{"compound": "InGaZnO4 (amorphous)", "system": "reaction Zn-O + H2 → Zn-H + H-O of one molecule with one Zn-O bond, one typical scissile bond of 2.06 Å, first coordination shell of the attacked Zn: 5 O, of the leaving O: 2 Zn, 2 In at 84°, 115° and 138° from the bond", "method": "transition-state theory on r²SCAN+rVV10", "remark": "not checked against measurements; a learned potential made the glass; reducing the cations instead may be far more favourable; no tunnelling or back reaction", "log10 of the pre-exponential factor in s⁻¹ at 25 °C, including the zero-point contribution": 13.4, "log10 of the pre-exponential factor in s⁻¹ at 400 °C, including the zero-point contribution": 12.9, "log10 of the pre-exponential factor in s⁻¹ at 900 °C, including the zero-point contribution": 12.7}
{"compound": "GeSe2 (amorphous)", "system": "reaction Ge-Se + HBr → Ge-Br + H-Se of one molecule with one Ge-Se bond, for cleavage of one 2.39 Å bond selected for a low transition-state energy, where the attacked Ge has 4 Se neighbors and the departing Se has 2 Ge neighbors, with an Ge–Se–Ge angle of 103°", "method": "transition-state theory on r²SCAN+rVV10", "remark": "not checked against measurements; a learned potential made the glass; the highest of 3 saddles; a higher saddle may lie on the way; no tunnelling or back reaction", "log10 of the pre-exponential factor in s⁻¹ at 25 °C, including the zero-point contribution": 12.9, "log₁₀ k (k in s⁻¹, from the reactant complex, 400 °C)": 8.9, "log10 of the pre-exponential factor in s⁻¹ at 400 °C, including the zero-point contribution": 12.8, "log₁₀ k (k in s⁻¹, from the reactant complex, 900 °C)": 10.6, "log10 of the pre-exponential factor in s⁻¹ at 900 °C, including the zero-point contribution": 12.8}